First-principles data

Formula  Space group  Case  Theory  Remark  Result
adsorbate-free Co (0001) facet  -  N atom (bonded to 2 C) of intact adsorbed 1,2,4-triazole, adsorbed at a surface density of 1.19 × 10¹⁴ per cm²  r2SCAN ΔSCF on r2SCAN+rVV10 geometries  its lab check passed, but had no case like this; a charge-transfer final state, so the main line may lie higher  N 1s binding energy (referenced to the Fermi level, calibrated to one measured line) 399.15 eV
the reaction CH2CCHNCH2* → CH2CCHNCH* + H* on Al/Cu-terminated θ-CuAl2(101)  -  -  r2SCAN+rVV10//rev-vdW-DF2  not checked against measurements  energy of reaction with all species adsorbed separately 0.21 eV
tetragonal iridium dioxide  No. 136  Re solute, chemical potentials bounded by the elemental phases or spontaneous vacancy formation, competing compounds not considered  PBEsol on r2SCAN geometries  not checked against measurements  equilibrium interstitial diffusion activation energy Q in the Ir-rich limit, measured from its lowest-energy site 6.82 eV; equilibrium interstitial diffusion activation energy Q in the O-rich limit, measured from its lowest-energy site 9.48 eV
fivefold site of GaF3(01-12)  -  ligand transfer F* + HCl → Cl* + HF, which hands Cl to a top Ga atom (originally bonded to 5 F), surface unit cell of 2.01 nm²  RPBE//r2SCAN+rVV10  not checked against measurements; the ligand ends on another atom  ΔE (most strongly bound state found → separated products) 0.69 eV
rearranged, initially bare m-ZrO2(001) slab with O replaced at an areal density of 5.6 nm⁻² by 2 Cl per O  -  surface unit cell of 1.07 nm²  HSE06//r2SCAN+rVV10  a rebuilt layer, which a real surface needn't reach  E_HOMO of the slab's top half (vs. vacuum level) -8.69 eV; CBM of the slab's upper half vs. vacuum -4.15 eV
gas-phase protolysis Ru(dmpd)2 + HI → Ru(dmpd)I + Hdmpd  -  Hdmpd: 2,4-dimethyl-1,3-pentadiene, dmpd: 2,4-dimethylpentadienyl  transition-state theory with Eckart tunneling on ωB97M-V//ωB97X-D3(BJ)  this method missed its lab check on rates  common logarithm of the limiting high-pressure reaction probability per collision at 100 °C -6.1; common logarithm of the limiting high-pressure reaction probability per collision at 200 °C -5.8; common logarithm of the limiting high-pressure reaction probability per collision at 300 °C -5.6; common logarithm of the limiting high-pressure reaction probability per collision at 400 °C -5.4
[Ti(C6H13NO3)(OH)2]⁰(aq)  -  distorted octahedral, singlet, ligand bound by 2 alcohol O, 1 alcohol OH and 1 amine N, protonated at coordinated alcohol O; ligand, in any protonation state: triethanolamine  ωB97M-V/SMD//B3LYP-D4 with no outer waters  -  intrinsic atomic orbital partial charge on titanium 1.41 e; intrinsic atomic orbital charge on the triethanolamine ligand -0.54 e; ⟨q_IAO⟩ of the OH ligands -0.44 e; intrinsic atomic orbital (IAO) charge of the most positive hydrogen 0.416 e
amorphous InGaZnO_x (In/Ga/Zn molar ratio 1/1/4)  -  O atom (neighbours Ga at 1.86 Å (which has 3 O), Zn at 1.94 Å (4 O), In at 2.05 Å (6 O); 3.19 Å from the defect) at an O vacancy holding one H (charge -1; as H on metal; the missing O was bonded to 1 Ga and 2 Zn; nearest metals Zn at 1.4 Å, Ga at 1.8 Å, Zn at 2.0 Å, Zn at 3.4 Å and In at 3.6 Å)  DFT-r2SCAN  not checked against measurements; a learned potential made the glass; it may ionize in a larger cell; metals trap two of the electrons, and in HSE06 such forms are almost never as stable as charge +1; without the cell's charged background, about 0.2 eV higher per unit of positive charge; with the core hole its sign may differ  initial-state O 1s binding energy relative to the average for oxygen in the defect-free film -0.75 eV; initial-state ΔBE(O 1s) vs. the same atom without the defect -0.39 eV
H migration toward the surface in a ferromagnetic Ni(111) slab  -  outward hop (≤2.15 Å deep → surface) of the weakest-bound H from a 10.5 nm⁻² layer (5 per cell), most stable site to most stable site, other adatoms kept on the surface, no tunneling correction  RPBE + harmonic transition-state theory on rescaled rev-vdW-DF2 geometries and vibrations  not checked against measurements  decadic logarithm of the 200 °C rate coefficient in s⁻¹ 10.0; decadic logarithm of the 300 °C rate coefficient in s⁻¹ 10.5; decadic logarithm of the 400 °C rate coefficient in s⁻¹ 10.9
a single Mn adatom on Au(111) under 1.5% of biaxial compression  -  -  r2SCAN+rVV10  not checked against measurements  minimum activation energy for surface diffusion by hopping 0.072 eV; E_exch, barrier for swapping with a top-layer atom 0.639 eV
layered Ruddlesden-Popper perovskite Ca4Ti3O10  -  (001) thin film, 0% in-plane biaxial strain, P21/c, ideal Ruddlesden-Popper setting with a ≤ b  DFT (LDA)  the same calculation in r2SCAN+rVV10 missed its lab check; the Ruddlesden-Popper cell can't hold tilts that may lower it; r2SCAN+rVV10 missed a lab check of how strain shifts anatase's soft mode  frequency of the soft mode polarized along a 93 1/cm; frequency of the soft mode polarized along b 93 1/cm; soft-mode frequency ωs in the c direction 234 1/cm; Δε_soft/ε_ion along a 0.12; b-axis soft-mode contribution normalized to the b-axis ionic dielectric constant 0.12; soft-mode dielectric strength normalised to the sum over all polar phonons (E ∥ c) 0.27
hydroxylated monoclinic HfO2(-111), with 2.3 terminal OH and 2.3 bridging OH per nm²  -  reaction O-H* + GaMe3 → O-GaMe2* + CH4 (first ligand exchange), 1.31 nm² cell  HSE06-D3(BJ)//r2SCAN+rVV10  other bonds change too  calculated band gap Eg of the thin slab with surface states at the transition-state geometry 5.24 eV; calculated post-reaction bandgap of the thin slab with surface states included and any volatile product desorbed 5.71 eV; position of the slab's highest filled level on the vacuum scale following the reaction and release of any volatile product -7.25 eV; position of the reacted slab's lowest empty electronic state relative to E_vac after release of any product gas -1.53 eV
α-cristobalite SiO2(101) surface with 4.9 single silanol groups per nm²  -  band of the Si-O stretch of OH bonded to Si (mixed with the motion of the slab's own bonds; bend of CH bonded to two C and Ir; one mode per cell) at the reacting site after the step O-H* + Ir(MeCp)(chd) → O-Ir(chd)* + MeCpH (chd = 1,3-cyclohexadiene), 1.6 nm² supercell  rev-vdW-DF2  not checked against measurements; the product may have lower forms  infrared band strength per cell for out-of-plane polarisation 19 km/mol
4H-SiC  P63mc  Pt on Si's site, 4H polytype, charge +2, on the Si site with 4 C at 1.89 to 1.90 Å  DFT-r2SCAN  such values missed their lab check  average initial-state C 1s core-level shift (CLS, binding-energy scale) from pristine bulk for 2 atoms in the shell 2.0 Å from the defect center, lower in value of the shell's 2 environments 2.22 eV; carbon 1s initial-state chemical shift in binding energy, referenced to the perfect lattice and averaged over the 2 atoms in the higher-valued of 2 distinct sets lying 2.0 Å from the centre of the defect 2.29 eV
rutile stannic oxide  No. 136  Al_Sn–Ga_Sn complex, global-minimum configuration found for each charge state  DFT-r2SCAN  not checked against measurements  charge-state -1 relaxation volume, Fermi level pinned to the valence band edge -11.8 Å³; relaxation volume in charge state -1 with the Fermi level at the conduction band minimum -20.3 Å³
heavily Mg-doped InAlP2 (P-4m2) with 6.25% substitution on the Al sublattice (6.8×10²⁰ cm⁻³)  -  ordered alloy, periodically repeated neutral dopants, lattice constants fixed at the undoped r2SCAN values, no SOC  HSE06 on r2SCAN geometries  not checked against measurements  valence band maximum relative to the Fermi level in the undoped crystal with the same hole density and a uniform neutralising background 0.233 eV
tetragonal (P42/nmc) ZrO2 with Ce on 12.5% of the cation sites  -  clamped to the polar phase's (001) plane at +2% biaxial strain, in its own lowest orientation, one quasi-random Zr28Ce4O64 cell  DFT-r2SCAN  the same calculation in r2SCAN+rVV10 missed its lab check; the tetragonal cell is distorted, and is tetragonal only on average  relative energy with respect to the ferroelectric Pca2_1 film -16.5 meV per formula unit
interstitial Zn in amorphous Mo2C  -  inserted into the largest voids, then relaxed, average over sites  RPBE on r2SCAN geometries  the same calculation in r2SCAN missed its lab check; a learned potential made the glass; single hops understate the barrier to diffusion  activation energy of the lowest-barrier elementary jump 1.28 eV; solution energy at the saddle point of the lowest-barrier hop, relative to bulk Zn 3.00 eV
cubic trimolybdenum silicide  No. 223  isolated [100] wire in vacuum, 0.96 nm in diameter,, Mo18Si6 per period, 24 atoms in total  PBEsol on rescaled r2SCAN geometries  not checked against measurements  formation energy per atom relative to the parent bulk crystal at 0 K 1.219 eV atom⁻¹; excess energy normalized by the nominal surface area at 0 K 3.23 J m⁻²
bulk ZnSe (F-43m) in which 3.12% of the zinc sites are occupied by copper (impurity density 6.9×10²⁰ cm⁻³)  -  periodic charge-neutral doping, pristine r2SCAN lattice constants, SOC not included  LAK on r2SCAN geometries  not checked against measurements; its carriers are neither clearly free nor bound; the valence band edge is ill-defined  shift due to doping of the lowest-energy minority-spin level arising from the splitting of the valence band maximum (VBM) -0.285 eV; minority-spin spectral weight of the lowest level of the split valence band edge 35 %; doping-induced shift of the second-lowest level of the split valence band edge (minority spin) 0.275 eV; minority-spin spectral weight of the second-lowest level of the split valence band edge 64 %
Si0.5Ge0.5(100) with OH bonded to each dimer's Si and H bonded to its Ge, alternating from side to side along the dimer row  -  band of the antisymmetric N-C stretch of CH3 bonded to N (3 modes per cell) at the reacting site after the step O-H* + Hf(NMe2)4 → O-Hf(NMe2)3* + HNMe2, 1.2 nm² supercell  r2SCAN+rVV10  not checked against measurements; one random arrangement of the alloy; the product may have lower forms  infrared band strength per cell for out-of-plane polarisation 38 km/mol
β-Si3N4(0001) with 6.0 NH2 and 6.0 NH per nm²  -  band of the less bonded N-H stretch of hydrogen-bonded NH2 bonded to Hf and Si (one mode per cell) at the reacting site after the step N-H* + HfI4 → N-HfI3* + HI, 1.5 nm² cell  r2SCAN+rVV10  such values missed their lab check in r2SCAN+rVV10; the product may have lower forms  wave number (harmonic) 3408 1/cm; harmonic vibrational frequency upon H-to-D isotopic substitution 2494 1/cm
gas-phase oxidative addition Rh(C2H4)2(acac) + H2S → RhH(C2H4)2(acac)(SH), acac = pentane-2,4-dionate  -  acac: acetylacetonate  ωB97X-D3(BJ)  -  r_S–H (broken bond, product geometry) 2.70 Å; Mayer's bond order for the ruptured sulfur-hydrogen bond in the reaction product 0.00; length of the newly formed Rh–S bond in the product 2.30 Å; Mayer bond order (MBO) of the newly formed Rh–S bond in the product 1.03; length of the newly formed Rh–H bond in the product 1.54 Å; Mayer bond order (MBO) of the newly formed Rh–H bond in the product 0.75
monolayer AlSe (GaSe type) on monolayer PtSe2, antiparallel-stacked, AbC AccA  -  stacking sequence read from the bottom up, capital letters denote anions, lattice-matched by strain  DFT (LDA)  not checked against measurements  van der Waals gap (distance between facing atomic planes) 2.945 Å; electrostatic potential difference (vacuum above minus vacuum below) 312.3 mV; interlayer shear mode of rigid layers 17.9 1/cm; rigid-layer LBM frequency 27.7 1/cm
fluorinated wz-ZnO(10-10), 11.9 F/nm²  -  etch step HBr(g) → Br (on 2 Zn) + H (on 1 O), with the surface's O-Zn formed, and F-Zn and O-Zn parted (HBr splitting its H-Br bond, starting over Zn and O), 1.34 nm² supercell  r2SCAN+rVV10  not checked against measurements; other bonds change too; the surface is metastable, as it has a lower form  energy of the same dissociation from the separated reactants to its lowest product found, which may be bonded otherwise than in the equation -1.73 eV
gas-phase ion-pair formation e⁻ + Ru(CO)(tBu-dad) → Ru(tBu-dad)⁻ + CO⁺ + e⁻  -  tBu-dad: 1,4-di-tert-butyl-1,4-diazabutadiene  PBE0-D3(BJ)//ωB97X-D3(BJ)  not checked against measurements; a ground state's spin is unsure  Eth (thermochemical, 0 K) 15.99 eV
the aqueous cleavage of the Si-N bond of SiF2-NH in the ring SiF2NH(SiH2NH) (a cluster model of silicon nitride) by water (helped by H3PO4)  -  3 further explicit waters, etchant at 1 mol/L, associative path  PBE0-D3(BJ)/SMD//B3LYP-D4  this method missed its lab check  ΔGPC relative to isolated reactants (T = 25 °C) -108.7 kJ mol⁻¹
aluminum nitride  -  Ga_Al–Li_Al complex, charge 0, spin 1, about Cs symmetry, nucleus: Li with 4 N at 1.90 to 2.27 Å, part of the defect, 2.21 Å from the atom with the most spin  DFT-HSE06  -  smallest-magnitude principal component of the ⁷Li HFC tensor -5.84 MHz; A(⁷Li) principal value (middle in magnitude) -6.95 MHz; largest-magnitude principal value of the ⁷Li hyperfine tensor -10.9 MHz
Ru(acac)2(CO)2 adsorbed on Al-terminated RuAl(100) precovered with 22.3 Ru per nm²  -  1.61 nm² cell, acac: acetylacetonate  rev-vdW-DF2  the program warned about an electronic state; the search may have missed a lower arrangement of the layer  total net Bader charge summed over the adsorbate atoms -1.17 e; work function change upon adsorption, ΔΦ -0.43 eV; wavenumber of the stiffest harmonic adsorbate mode 3048 1/cm
the reaction SiH3N(CH3)2* → N(CH3)2* + SiH3* on Si-terminated TaSi2(10-12) precovered with 7.9 CH3 per nm²  -  1.53 nm² cell  harmonic transition-state theory on r2SCAN+rVV10//rev-vdW-DF2  the same calculation in rev-vdW-DF2 missed its lab check on clean surfaces' barriers; the surface itself rearranges; an adsorbed state may be short-lived; it may split as it lands; the layer has a lower arrangement that the search missed; the saddle has no imaginary mode on a rigid slab; the layer rearranges into a higher form than its reference, and a lower one may exist; may be too fast, as any rise to the separated fragments isn't counted  log10 of the rate constant of the forward reaction in s⁻¹ at 200 °C -5.7; log10 of the rate constant of the forward reaction in s⁻¹ at 300 °C -3.1; log10 of the rate constant of the forward reaction in s⁻¹ at 400 °C -1.2
W–O bond cleavage in WO2(OH)-OWO2OH (a cluster model of WO3) by Cl⁻ in aqueous solution  -  explicit solvation by 3 further H2O, 1 mol dm⁻³ etchant, mechanism in which the metal first coordinates the new ligand  ωB97M-V/SMD//B3LYP-D4  this method missed its lab check; includes the metal's uptake of water; the metal may hold too few waters; forms with a further bridge, which can be much lower, were left out  ΔE_elec of the reactant complex vs. separated reactants -116.8 kJ mol⁻¹; electronic energy of the first saddle point (W–Cl bond formation) measured from the separated reactants -112.4 kJ mol⁻¹; electronic energy, with respect to the isolated reactants, of the intermediate with the bond unbroken and a new group other than H2O bound to the metal centre -126.8 kJ mol⁻¹; electronic energy change from the isolated reactants to the product complex -79.3 kJ mol⁻¹
[NiBr2(H2O)4]⁰(aq)  -  octahedral, spin multiplicity 3  ωB97M-V/SMD//B3LYP-D4 with no outer waters  -  HOMO energy -8.903 eV; lowest unoccupied molecular orbital (LUMO) energy (state may be diffuse) 0.539 eV; implicit solvation energy -130.2 kJ mol⁻¹; total dipole μ_tot 10.24 D